First-principles data

hybrid DFT (HSE06) gives an Au atom occupying a P lattice site (Au_P) in wurtzite-derived Mg2PN3 (Au doping level: 25%) a cell length a of 9.713 Å, a unit-cell edge length b of 5.727 Å, a cell parameter along the c axis of 4.947 Å, a mean distance between the dopant and its 4 nearest neighbours of 2.019 Å and a change in average atomic volume of 7.164 %. DFT (PBEsol) predicts that a neutral Se-site vacancy (V_Se) (site 3 of 3) in Cd4SnSe5 [C2/m] (supercell of 30 atoms) has an electronic density of states near the Fermi level (within about 0.4 eV) of 0.167 states/eV per atom. vdW-DF predicts that a neutral O-site vacancy (V_O) (site 2 of 3) in CdZn2O3 [Cc] (36-atom simulation cell, with respect to the elemental phases) (remark: doubtful: it includes the strain energy of another functional's geometry) has a defect formation energy of 3.5 eV. DFT (PBEsol) predicts that BaHfSe3 [Cmcm] (remark: without LO-TO splitting) has a highest phonon wavenumber at q = 0 (without LO–TO splitting) of 232 cm-1. DFT (PBEsol) predicts that CrIrGa2 [Fm-3m] has a formation energy from the elements of -0.2 eV/atom. DFT (PBEsol) gives Ba2GeO4 [I4/mmm] a formation energy from the elements of -2.5 eV/atom. r2SCAN+D3(BJ)-ATM+SOC gives Cl substituting for Se in In2GaTe2Se [C2] (1 in 5) an electronic density of states near the Fermi level (within about 0.4 eV) of 0.352 states/eV per atom. hybrid DFT (HSE06) gives NaLi2Nb3Rh3In3 [Imm2] a bulk modulus B0 of 147 GPa. HSEsol predicts that a sheet of SrGe2As2 [R-3m] (1 layer) has a calculated Eg of 1.2 eV. DFT (r2SCAN) gives the (101) surface of LaSc5Rh4 [P4/mmm] (12.6 Å film) a surface energy γ of 1.7 J/m^2. rev-vdW-DF2 gives a P atom occupying a Sb lattice site (P_Sb) in Ga4GeSb2Te [I-42m] (site fraction 1/10) a calculated energy of the lowest unoccupied state relative to the highest occupied state of 0.023 eV. BEEF-vdW predicts that an Y atom occupying a Ba lattice site (Y_Ba) in Ba6Pt2Au [P-31m] (site fraction 1/18) has an electronic density of states near the Fermi level (within about 0.4 eV) of 0.759 states/eV per atom.